DFT results

When Mg2LuTaO6 [P4/mmm] is calculated with SevenNet-l3i5 (machine-learned potential), the E_f is -2.4 eV atom⁻¹.

We ran DFT (PBEsol) on CoPdGe2 (cobalt palladium germanide) [P21, no. 4] and found that its E_f is -0.3 eV atom⁻¹.